First-principles data

Sn3Ge5S8 (space group Cm) (Cm order with 12% unlike pairs) was studied in DFT-r2SCAN (remark: doubtful: it includes the strain energy of another functional's geometry), where its formation energy equals -0.23 eV per atom.
monoclinic Hg3STe2 (space group C2) (38% unlike-species pairs, C2 ordering) was studied in DFT-HSE06, where its average volume per atom equals 32.0 Å3/atom.